Within r2SCAN, AsGa₂In₂P₃ (space group Cmm2) is found to have a volume of 24 Å³ per atom.
NiTa (space group P4/nmm) was studied in r2SCAN, where its volume equals 14 Å³ per atom.
FeGe₂MnY (space group I-4m2) was studied in r2SCAN, where its volume equals 17 Å³ per atom.
Al₃Co₂Ti₃ (space group P-62m) was studied in PET-OMat-S (machine-learned potential), where its volume equals 15 Å³ per atom.
Within PBEsol, Ge₂Sc₂Te₅ (space group Cm) is found to have a volume of 28 Å³ per atom.
Cu₂NbZr₃ (space group P4/mmm) was studied in PBEsol, where its volume equals 18 Å³ per atom.
AgAuCaPd (space group I-4m2) was studied in PBEsol, where its volume equals 18 Å³ per atom.
Within PBEsol, arsenopyrite-type AsFeSe is found to have a volume of 15 Å³ per atom.